First-principles data

Within Boltzmann transport with scattering in proportion to the density of states (r2SCAN's bands fitted to HSE06's, without spin-orbit coupling), pyrite-type OsTe₂ (temperature: 600, bands: hse06, doping: 21) is found to have a S (p-type, 10²¹ cm⁻³, 600 K, 1/τ ∝ DOS) of 139 μV/K.
Within Boltzmann equation in the hybrid HSE06, orthorhombic Mn₃Rb₂S₄ in No. 72 (temperature: 300) is found to have an average phonon linewidth as a percentage of frequency at 300 K from a BTE calculation at the HSE06 level of 2.60 % and a wave-like tunneling fraction of κ_L at 300 K from the Boltzmann transport equation with HSE06 of 16.00 %.